DFT (r2SCAN) run on zinc-blende GeSn (remark: doubtful: it includes the strain energy of another functional's geometry) finished: formation energy = 0.0 eV/atom
PET-OMAD-S (machine-learned potential) run on Cu2IN (100) (No. 119), film thickness 3.5 Å finished: surface energy = 0.4 J/m2
PET-MAD-S 1.6 (machine-learned potential) run on Cs2ScInF6 (cesium scandium indium fluoride) (No. 225), (110) surface, film thickness 6.7 Å finished: surface energy = 0.1 J/m2
DFT (PBEsol) run on Sc2InAl2N5 (R-3m), Mg substituting for Sc, 16.7% Mg finished: calculated widest gap near the Fermi level = 1.501 eV, calculated gap between filled and empty levels = 0.000 eV
DFT (PBEsol) run on InAlGaAs3 (indium aluminum gallium arsenide) (No. 20), (110) surface, film thickness 5.5 Å (remark: doubtful: the gap is so narrow that the bands may be crossed or inverted) finished: calculated band gap = 0.0 eV
HSE06@PBE run on WMoS4 (Pmmn), sheet, 1 layer finished: electron affinity = 3.6 eV
DFT (PBEsol) run on TaNbC2 (tantalum niobium carbide) (No. 187), neutral carbon vacancy defect (next to 3 Nb and 2 Ta), 32-atom simulation cell, with respect to the elemental phases finished: formation energy = 1.6 eV
DFT (PBEsol) run on Cs2Se3Si (No. 12) finished: formation energy = -1.0 eV/atom
DFT (PBEsol) run on TeSe3 (Im-3m) finished: density = 6.309 g/cm³, mean distance to the nearest neighbour = 2.884 Å, lattice constant a = 5.768 Å, mean distance from Te to its 6 nearest neighbours = 2.884 Å, mean distance from Se to its 6 nearest neighbours = 2.884 Å
DFT (r2SCAN) run on zinc-blende SZn, selenium atom occupying a sulfur lattice site, 1 out of 16 finished: lattice constant a = 5.406 Å, mean distance from the doped site to its 4 nearest neighbours = 2.427 Å, change in volume per atom = 0.954 %
PBE+D3(BJ) run on BiSb5Te9 (No. 8) finished: volume = 32 Å³/atom
r2SCAN+D3(BJ) run on Mg2SSe2Zn (No. 119), arsenic atom occupying a zinc lattice site, doped with 11.1% arsenic finished: net spin moment of the cell = 1 μB, largest spin moment on one atom = 0.326 μB
vdW-DF-C09 run on TaMoN2 (tantalum molybdenum nitride) (No. 156) finished: density of states within about 0.4 eV of the Fermi level = 0.320 states/eV per atom
MACE-MPA-0+D3(BJ) (machine-learned potential) run on In3Al2P5 (Cm) finished: volume = 23 Å³/atom
DFT (PBE) run on C3MoSi2 (No. 156) finished: lattice constant a = 3.109 Å, lattice constant c = 16.10 Å
HSE06@PBE run on HfZrO4 (Pc), (010) surface, 15.1 Å film finished: calculated band gap = 5.3 eV
WC run on Pt3ZnS5O (Amm2) (remark: doubtful: it includes the strain energy of another functional's geometry) finished: formation energy = -0.5 eV/atom
PBE0@PBE run on LiAlO2 (lithium aluminum oxide) (No. 92), (001) surface, film thickness 14.1 Å finished: electron affinity = 1.7 eV
HSE06@PBE run on h-MgO (10-10), film thickness 9.1 Å finished: ionization potential = 6.6 eV [expt.: MgO (Fm-3m): ionisation energy = 6.7 eV (MIES)]
DFT (PBEsol) run on Li-Ga compound Li3Ga2 (No. 166), (0001) surface, film thickness 9.2 Å finished: mean distance to the nearest neighbour = 2.585 Å, distance between the film's outermost nuclei = 7.807 Å, shortest distance between two atoms = 2.480 Å
DFT (r2SCAN) run on Sc2GaAlO6 (Cm), N substituting for O (next to 1 Al, 1 Ga and 2 Sc), 1 in 24 finished: net spin moment of the cell = 1 μB, largest spin moment on one atom = 0.547 μB
DFT (PBEsol) run on O4SiSn (No. 65), gallium atom occupying a tin lattice site, +2% biaxial strain in the (001) plane ({001} in the parent tetragonal cell), 1/4 doping finished: substitution energy = 0.7 eV
LAK run on O12P3RbSn4 (No. 219) finished: volume = 18 Å³/atom
LAK run on Ga2AlAs2Sb (Imm2), (010) surface, 10.3 Å film finished: electron affinity = 4.0 eV
HSE06@PBE run on PbSe (lead selenide) (No. 63), 2D sheet, 3-layer slab finished: calculated band gap = 1.4 eV [expt.: bulk PbSe (phase not stated): band gap = 0.27 eV (bulk)]
optB86b-vdW run on Pd-Ag compound PdAg3 (No. 58) finished: calculated band gap = 0.0 eV
DFT (PBEsol) run on CsI3 (cesium iodide) (No. 62), sulfur atom occupying an iodine lattice site (4-fold site), 1 out of 24 finished: net spin moment of the cell = 0.999 μB, largest spin moment on one atom = 0.205 μB
DFT (PBEsol) run on CGe4Si5 (No. 160), bismuth atom occupying a silicon lattice site (site 2 of 5), 1 out of 15 finished: density of states within about 0.4 eV of the Fermi level = 0.137 states/eV per atom
DFT (PBEsol) run on wurtzite CdSe (10-10), film thickness 18.7 Å finished: surface energy = 0.3 J/m2
PET-OMat-S (machine-learned potential) run on C5Si4Sn (No. 160), neutral silicon vacancy defect (site 4 of 4), 40-atom simulation cell, with respect to the elemental phases finished: formation energy = 6.5 eV
DFT (PBEsol) run on CSi3 (11-20) (No. 156), film thickness 8.4 Å finished: ionization potential = 4.7 eV
DFT (PBE) run on Sc-Ag compound ScAg2 (No. 139), (100) surface, film thickness 5.4 Å finished: mean distance to the nearest neighbour = 2.891 Å, distance between the film's outermost nuclei = 3.531 Å, shortest distance between two atoms = 2.877 Å